{"formula": "hydroxylated α-cristobalite SiO2(101) (single silanols, 4.9 OH/nm²)", "case": "band of the O-H stretch of OH bonded to Ga (2 modes per cell) at the reacting site before the step Ga-O-H* + HfCl4 → Ga-O-HfCl3* + HCl (earlier: GaMe3 binds at O-H and loses Me as CH4, then H2O replaces the grafted group's Me with OH, releasing CH4 (twice)), 1.6 nm² surface cell", "xc": "PBEsol", "remark": "not checked against measurements; another conformer than in r2SCAN+rVV10", "IIR per cell (E ⊥ surface) [km/mol]": 35}